First-principles data

Q: What does MS-PBEl give for the (10-10) surface of Mg3Y3PtPd2 (P-62m) (19.0 Å film)?
A: The workfunction is 3.01 eV.

Q: What does PET-OMat-S (machine-learned potential) give for NaLa2TlSe2S2 (P2/m)?
A: The incompressibility is 36 GPa.

Task: estimate the r2SCAN result for ordered LaSi0.125Ge0.875 (#8).
Answer: E_f -0.91 eV per atom

Q: What does HISS give for the (11-20) surface of KNaTeBr6 (P312) (7.3 Å film) (remark: doubtful: it includes the strain energy of another functional's geometry)?
A: The specific surface energy is 0.14 J/m^2.

Task: estimate the HSE06 result for the (101) surface of rutile VO2 (P42/mnm) (4.8 Å film) (remark: doubtful: the cells may be in different spin or electronic states, so their differences needn't come from the stated change).
Answer: theoretical energy band gap 1.46 eV
When bulk VO2 (phase not stated) is measured, the band gap is 0.67 eV (semiconducting state, below transition).

Q: What does HSE06 give for the La_Ba defect (11-fold site) in Ba2SrIn (#1) (1-in-16 replacement)?
A: The DOS within ~0.4 eV of E_F is 0.972 states/eV per atom.

Task: estimate the r²SCAN+rVV10 result for Cd substituting for In in In4Ga3AlSe8 (P-42m) (1 in 8).
Answer: substitutional energy 0.65 eV

Q: What does PBEsol give for the As_Ge defect in SrRh2SiGe (#107) (1-in-5 replacement)?
A: The substitutional energy is -0.11 eV.

Q: What does MS1 give for NbW3Se6Te2 (#6)?
A: The DOS within ~0.4 eV of E_F is 0.303 states/eV per atom.

Q: What does MVS give for a sheet of AgS2 (Fmmm) (1 layer)?
A: The E_vac − E_CBM is 5.28 eV.

Task: estimate the r2SCAN result for the Ag_Sr (q = 0) defect (next to 3 Ag) in Sr7Pd2Ag2 (#44) (33-atom host supercell).
Answer: average displacement of first-nearest-neighbor atoms away from the defect site -0.589 angstrom and maximum host-atom displacement 0.863 angstrom

Q: What does TASK give for InAlBP3 (#44)?
A: The directionally averaged hole effective mass (harmonic mean) is 0.280 m_e.

Q: What does HSEsol give for the Va_O (q = 0) defect (site 4 of 5) in Ba2OsHO6 (#8) (30-atom host supercell) (remark: not the ground state; doubtful)?
A: The theoretical largest spacing between adjacent energy levels near the Fermi level is 1.186 eV.

Task: estimate the HSE06 result for the Va_S (q = 0) defect (site 6 of 7) in MgZn7S7Te (#1) (32-atom host supercell).
Answer: theoretical largest spacing between adjacent energy levels near the Fermi level 2.245 eV and theoretical energy separation between the highest filled and lowest empty states 2.245 eV

Q: What does r2SCAN give for the Bi_i (q = 0) defect in CuHf2Bi3 (#115) (24-atom host supercell)?
A: The maximum host-atom displacement is 3.579 angstrom.

Q: What does r2SCAN give for CrGeO4(110) (#109) (slab thickness = 8.8 Å)?
A: The magnetization M is 0.33 μB/atom.

Task: estimate the r2SCAN result for Sn substituting for Pb (site 3 of 3) in Pb4SeTe3 (Pmmm) (1 in 16).
Answer: unit cell dimension a 4.550 angstrom, b 6.452 angstrom, unit-cell parameter c 9.107 angstrom, average distance from the impurity site to the 6 nearest atoms 3.185 angstrom and ΔV_atom/V_atom -0.483 %

Q: What does r2SCAN give for BaTeI (#71)?
A: The electron effective mass m* is 0.40 m_e.

Q: What does PBEsol give for Ag2AlAsS4 (#1)?
A: The unit cell dimension a is 5.026 angstrom, the b is 5.966 angstrom and the unit-cell parameter c is 6.432 angstrom.

Task: estimate the HSE06 result for SrMgAg(001) (#62) (slab thickness = 8.8 Å) (remark: doubtful).
Answer: DOS within ~0.2 eV of E_F 0.421 states/eV per atom

Task: estimate the PBEsol result for a slab cut parallel to the (010) plane of RuSnSe (ca. 9 Å thick, in the ordered crystal's own setting).
Answer: workfunction 4.50 eV

Task: estimate the HSE06 result for Sc3Si(001) (#62) (slab thickness = 8.4 Å) (remark: doubtful: it includes the strain energy of another functional's geometry).
Answer: specific surface energy 1.45 J/m^2

Q: What does r2SCAN give for the Ta_Ti defect (site 1 of 2) in Ti3Rh (#63) (1-in-24 replacement)?
A: The unit cell dimension a is 6.395 angstrom, the b is 8.887 angstrom, the unit-cell parameter c is 4.408 angstrom, the average distance from the impurity site to the 14 nearest atoms is 2.912 angstrom and the ΔV_atom/V_atom is 0.302 %.

Q: What does HSE06 give for the Va_Sb (q = 0) defect in nickel diantimonide (#205) (in the nickel-rich limit, using a cell of 24 atoms) (remark: doubtful: it includes the strain energy of another functional's geometry)?
A: The E_f is 1.89 eV.